With r2SCAN+rVV10 with HSE06 band edges, we obtain for antimony-site tellurium (Te_Sb) in La3SbS6 (Cmc21, orthorhombic) a trap level Et − Ev (0/-) of 0.69 eV and a trap depth Ec − Et (0/-) of 1.30 eV.
Calculations on interstitial H in CaSc2O4 (Fd-3m) with hybrid DFT (HSE06) yield a trap level Et − Ev (+/-) of 4.10 eV and a trap depth Ec − Et (+/-) of 1.48 eV.
With r2SCAN+rVV10 with HSE06 band edges, we obtain for zinc-site aluminum (Al_Zn) in Cd2ZnTe3 (Cc, monoclinic) a trap level Et − Ev (+/0) of 1.75 eV and a trap depth Ec − Et (+/0) of 0.01 eV.
With hybrid DFT (HSE06), we obtain for interstitial Zn in ZnAsF5 (C2/c) (remark: further charges may be stable; From another starting structure this defect rearranged the whole cell, so a lower form exists, its energies are upper limits, and its levels may be wrong) a trap level Et − Ev (2+/0) of 3.64 eV and a trap depth Ec − Et (2+/0) of 2.89 eV.
With hybrid DFT (HSE06), we obtain for a zinc-on-selenium antisite defect (Zn_Se) in MgZn2Se3 (Cc, monoclinic) (4a site at (0.37, 0.24, 0.63)) (remark: further charges may be stable) a trap level Et − Ev (2+/+) of 1.62 eV, a trap depth Ec − Et (2+/+) of 1.17 eV, a trap level Et − Ev (+/0) of 1.71 eV, a trap depth Ec − Et (+/0) of 1.07 eV, a trap level Et − Ev (0/-) of 2.56 eV and a trap depth Ec − Et (0/-) of 0.22 eV.
With DD-RSH-CAM, we obtain for aluminum-site magnesium (Mg_Al) in Al2GeSe (I-42d, tetragonal) a trap level Et − Ev (+/0) of 0.38 eV, a trap depth Ec − Et (+/0) of 1.51 eV, a trap level Et − Ev (0/-) of 0.81 eV and a trap depth Ec − Et (0/-) of 1.08 eV.
With hybrid DFT (HSE06), we obtain for O vacancy in high-pressure clinoenstatite (MgSiO3) (C2/c) (site 8f at 0.12 0.27 0.13) (remark: further charges may be stable) a trap level Et − Ev (2+/0) of 2.98 eV and a trap depth Ec − Et (2+/0) of 3.65 eV.
Calculations on a scandium vacancy defect (v_Sc) in ScInS3 (Cmc21, orthorhombic) with hybrid DFT (HSE06) yield a trap level Et − Ev (+/-) of 0.83 eV, a trap depth Ec − Et (+/-) of 1.84 eV, a trap level Et − Ev (-/3-) of 1.36 eV and a trap depth Ec − Et (-/3-) of 1.31 eV.
Calculations on S on P's site in Ag3P11 (Cm) (site 2a at 0.81 0 0.04) with hybrid DFT (HSE06) (remark: further charges may be stable) yield a trap level Et − Ev (+/-) of 1.03 eV and a trap depth Ec − Et (+/-) of 0.41 eV.
With r2SCAN with HSE06 band edges, we obtain for interstitial In in In2SnO5 (Cmcm) (remark: further charges may be stable) a trap level Et − Ev (3+/2+) of 2.79 eV and a trap depth Ec − Et (3+/2+) of 0.13 eV.
With r2SCAN with HSE06 band edges, we obtain for cadmium-site indium (In_Cd) in ordered Cd0.5Zn0.5O (Pna21, orthorhombic) (remark: Its formation energy is below zero at every Fermi level, so either the crystal takes up this defect in bulk, or a competing phase that would limit it isn't listed) a trap level Et − Ev (+/0) of 1.58 eV and a trap depth Ec − Et (+/0) of 0.02 eV.
Calculations on a native oxygen interstitial (O_i) in Ba(NO3)Cl (Pnma, orthorhombic) with r2SCAN with HSE06 band edges (remark: further charges may be stable) yield a trap level Et − Ev (2+/+) of 0.33 eV, a trap depth Ec − Et (2+/+) of 4.57 eV, a trap level Et − Ev (+/0) of 1.19 eV, a trap depth Ec − Et (+/0) of 3.71 eV, a trap level Et − Ev (0/2-) of 3.89 eV and a trap depth Ec − Et (0/2-) of 1.00 eV.
With DD-RSH-CAM, we obtain for interstitial H in SrSc2S4 (Pnma) a trap level Et − Ev (+/-) of 2.21 eV and a trap depth Ec − Et (+/-) of 0.55 eV.
With DFT (r2SCAN), we obtain for the tantalum–magnesium complex (Ta_Hf–Mg_Hf) in ferroelectric orthorhombic HfO2 a trap level Et − Ev (-/2-) of 4.27 eV.
Calculations on the hydrogen interstitial (H_i) in AlAsO4 (P3121, trigonal) with DD-RSH-CAM yield a trap level Et − Ev (+/-) of 6.51 eV and a trap depth Ec − Et (+/-) of 2.77 eV.
Calculations on oxygen-site nitrogen (N_O) in Bi4Ta2O11 (P-1, triclinic) (Wyckoff site 2i, x = 0.09, y = 0.61, z = 0.12) with hybrid DFT (HSE06) (remark: further charges may be stable) yield a trap level Et − Ev (3+/-) of 1.27 eV and a trap depth Ec − Et (3+/-) of 2.79 eV.